Calculated properties

trigonal MgO<sub>2</sub>H<sub>2</sub>(0001)/trigonal BaMg<sub>2</sub>Bi<sub>2</sub>(0001) stack / r2SCAN+rVV10 / work of separation (WoS): 0.528 J/m² / shortest interatomic distance across the interface: 2.13 angstrom / interface dipole barrier: -2.98 eV
Fm-3m AgCl(100) on Cmc21 BaZnF4(010) / r2SCAN+rVV10 with HSE06 band edges / valence band step from BaZnF<sub>4</sub> to AgCl: 3.17 eV / conduction band step from BaZnF<sub>4</sub> to AgCl: -1.64 eV
tetragonal AgAlS<sub>2</sub>(103) with a cubic SrF<sub>2</sub>(110) overlayer, fit 3 / r2SCAN+rVV10 with HSE06 band edges / valence band step from AgAlS<sub>2</sub> to SrF<sub>2</sub>: -2.23 eV / conduction band step from AgAlS<sub>2</sub> to SrF<sub>2</sub>: 3.64 eV
Cu<sub>3</sub>Au(111) deposited on TaN-ended Ta<sub>2</sub>N(−12−11) (ε-Fe2N type) / r2SCAN+rVV10 / interfacial cleavage energy: 3.14 J/m² / work of adhesion W<sub>ad</sub> (at most 2γ_metal): 3.14 J/m² / wetting angle θ: 21.8 degrees / interface distance d<sub>int</sub>: 2.14 angstrom
orthorhombic BiTi<sub>8</sub>O<sub>7</sub>(010) deposited on δ-ZnCl<sub>2</sub>(100) / r2SCAN+rVV10 with HSE06 band edges (remark: this method failed a lab check: a barrier's change between two metals on one substrate) / n-type SBH: 1.86 eV / p-type SBH: 3.71 eV
monoclinic Cu<sub>2</sub>GeSe<sub>3</sub>(010) with a rock-salt NaI(110) overlayer / r2SCAN+rVV10 with HSE06 band edges / valence band step from Cu<sub>2</sub>GeSe<sub>3</sub> to NaI: -1.35 eV / conduction band step from Cu<sub>2</sub>GeSe<sub>3</sub> to NaI: 2.64 eV
half-Heusler YPtSb(110) with a cubic InSb(110) overlayer, fit 2 / r2SCAN+rVV10 with HSE06 band edges / valence band step from YPtSb to InSb: -0.582 eV / conduction band step from YPtSb to InSb: -1.14 eV
trigonal BaSb<sub>2</sub>O<sub>6</sub>(11-20) with a tetragonal SnO<sub>2</sub>(101) overlayer / r2SCAN+rVV10 with HSE06 band edges / valence band step from BaSb<sub>2</sub>O<sub>6</sub> to SnO<sub>2</sub>: 1.14 eV / conduction band step from BaSb<sub>2</sub>O<sub>6</sub> to SnO<sub>2</sub>: -0.875 eV
rutile RuO<sub>2</sub>(100)/zircon-type ZrSiO<sub>4</sub>(110) stack, fit 2 / r2SCAN+rVV10 / shortest interatomic distance across the interface: 2.03 angstrom / interface dipole barrier: -0.339 eV
trigonal TiTe<sub>2</sub>(0001) deposited on cubic BaSe(100) / r2SCAN+rVV10 with HSE06 band edges (remark: this method failed a lab check: a barrier's change between two metals on one substrate) / n-type SBH: 2.18 eV / p-type SBH: 0.489 eV
PbFI on ZrNBr / r2SCAN+rVV10 / adhesion energy: 11.2 meV Å⁻² / vertical distance between the layers: 3.67 angstrom / interfacial dipole step ΔV: -0.0293 eV
cubic TiN(100)/cubic MgAu(100) stack / r2SCAN+rVV10 / work of separation (WoS): 1.42 J/m² / shortest interatomic distance across the interface: 2.81 angstrom / interfacial contact potential: -1.96 eV